Simulation summary

crystal, case, theory, Hf IAO atomic charge [e], mean intrinsic atomic orbital charge per acetylacetonate ligand [e], average net charge per OH⁻ ligand from IAO population analysis [e], net charge on the water ligand from IAO population analysis [e], IAO partial charge of the most positively charged hydrogen atom [e]
[Hf(C5H7O2)2(OH)2(H2O)](aq), "pentagonal bipyramidal, singlet, ligand bound by 4 carbonyl O; ligand, in any protonation state: acetylacetonate", ωB97M-V/SMD//B3LYP-D4 with no outer waters, 1.68, -0.42, -0.51, 0.18, 0.432